The (001) surface of B20 NiSi in P213 (9.0 Å film) was studied in PBE, where its mean distance to the closest neighbouring atom equals 2.333 angstrom, its slab thickness d between the centres of the outermost atoms equals 7.716 angstrom and its shortest interatomic distance d_min equals 2.281 angstrom. Within PBEsol, NiLiSSe (11-20) in P3m1 (slab thickness = 6.9 Å) is found to have a mean distance to the closest neighbouring atom of 2.272 angstrom, a slab thickness d between the centres of the outermost atoms of 5.438 angstrom and a shortest interatomic distance d_min of 2.140 angstrom.